Calculated properties

- Na14LaTcSi4O20 (space group I-4, tetragonal), start: HSE06: G₀W₀@HSE06 smallest vertical gap relative to the band gap E_g, both from HSE06-based G₀W₀ 0.00 eV